Calculated properties

1. Ag2TcI6 [R-3, no. 148], point defect Sb(Tc), 1/4 substitution: DFT (r2SCAN) electronic DOS in a window of about ±0.4 eV centered on the Fermi energy 0.797 states/eV per atom
2. Ag7Al [P4/mmm, no. 123]: DFT (PBEsol) (remark: doubtful) electronic DOS in a window of about ±0.4 eV centered on the Fermi energy 0.293 states/eV per atom